Calculated properties

1T-chromium ditelluride in #164 by r2SCAN+rVV10 (remark: doubtful: it includes the strain energy of another functional's geometry) -> formation enthalpy -0.36 eV per atom
ZrPbPBr in #31, two-dimensional structure, 1-layer-thick film by PET-OMat-S (machine-learned potential) (remark: doubtful: it includes the strain energy of another functional's geometry) -> formation enthalpy -0.73 eV per atom
PtNi6 in #12 by MACE-MPA-0 (machine-learned potential) -> formation enthalpy -0.01 eV per atom
CoNiB in #46 by SevenNet-l3i5 (machine-learned potential) -> formation enthalpy -0.28 eV per atom